Calculated properties

Task: estimate the rVV10 result for GaMgNiRu (space group F4̄3m) (constrained to the RuNiZnGa lattice).
Answer: N(E) within ~0.2 eV of EF 0.414 states/eV per atom, avg. Fermi velocity vF 5.380 10⁵ m/s and largest on-site spin moment 0.000 Bohr magnetons